Calculated properties

Pd23 Sb12 Sn1 Te12 (R3) / DFT (r2SCAN) / net magnetization: 0.0 Bohr magnetons per atom
ordered Mg0.25Hg0.75S (I-42m) / hybrid DFT (HSE06) / calculated E_g^dir: 1.37 eV / calculated band gap with SOC: 1.36 eV